Q: What does r²SCAN ΔSCF on r²SCAN+rVV10 geometries give for a surface Hf atom (bonded to 6 O; 1.7 Å below the adsorbate-free surface's top heavy atom; one of 3 alike) beside reacted SiH2 (turned into H3OSi (with OH from the slab, on O)) on amorphous HfO2 bearing 6.7 OH groups per square nanometer (surface coverage 0.84 nm⁻²) (remark: its lab check passed, but had no case like this; one small patch, and a learned potential made the glass; its calibration, in a metal, may not carry over; other products may be lower; less sure, as electrons probably drifted into a level that the hole pulls down; less sure for a transition metal in a compound)?
A: The Hf 4f7/2 BE (vs. E_vac of the adsorbate-free surface, one-point calibration to experiment) is 19.89 eV.